When rhombohedral GaAl$_{3}$P$_{3}$As [#160] is calculated with MACE-MPA-0 (machine-learned potential), the formation energy is -0.54 eV/atom.

We ran DFT-PBEsol on V2In [I4/mmm] and found that its elastic constant C13 is 94.41 GPa, its elastic constant C33 is 219.1 GPa, its elastic constant C44 is 111.5 GPa, its Drude plasma energy (mean over directions) is 4.065 eV, its Drude plasma energy (in the basal plane) is 4.756 eV and its Drude plasma energy (along c) is 2.078 eV.

When tetragonal NaAuAl$_{2}$Se$_{4}$ [#82] is calculated with DD-RSH-CAM, the computed band gap is 2.53 eV.

When hexagonal TiMoS$_{2}$Se$_{2}$ [#187] is calculated with rSCAN (remark: doubtful: it includes the strain energy of another functional's geometry), the formation energy is -1.06 eV/atom.

We ran rMGGAC on trigonal diphosphorus triselenide [#164] and found that its hole mass (harmonic mean over directions) is 0.393 m_e.